Computed values

Q: What does r2SCAN give for an InPtMg(101) slab in Pnma, orthorhombic (slab: large)?
A: The E$_{ads}$(Cl) from r2SCAN is -1.82 eV, the E$_{ads}$ of OH (r2SCAN) is -1.44 eV and the r²SCAN adsorption energy difference ΔE_Cl − ΔE_OH is -0.38 eV.

Task: estimate the r2SCAN result for the (110) surface of Heusler Co2MnSi in Fm-3m.
Answer: E$_{ads}$(Cl) from r2SCAN -1.921 eV

Q: What does r2SCAN give for In$_{5}$Cd$_{2}$Mg$_{5}$ in C2/m, monoclinic (slab: large) (remark: −2.19 eV on another face)?
A: The E$_{ads}$(Cl) from r2SCAN is -1.84 eV.

Task: estimate the r2SCAN result for the (11-20) surface of Sc3Cu2Ga in P-3m1 (slab: large).
Answer: E$_{ads}$(Cl) from r2SCAN -2.97 eV, E$_{ads}$ of OH (r2SCAN) -2.68 eV and r²SCAN adsorption energy difference ΔE_Cl − ΔE_OH -0.293 eV

Q: What does r2SCAN give for a Cu$_{2}$Mg Laves phase(111) slab (slab: large)?
A: The E$_{ads}$(Cl) from r2SCAN is -1.89 eV, the E$_{ads}$ of OH (r2SCAN) is -1.44 eV and the r²SCAN adsorption energy difference ΔE_Cl − ΔE_OH is -0.453 eV.

Q: What does r2SCAN give for a Ti$_{4}$N$_{5}$(211) slab in I4/m, tetragonal (slab: large)?
A: The E$_{ads}$(Cl) from r2SCAN is -2.76 eV, the E$_{ads}$ of OH (r2SCAN) is -2.45 eV and the r²SCAN adsorption energy difference ΔE_Cl − ΔE_OH is -0.307 eV.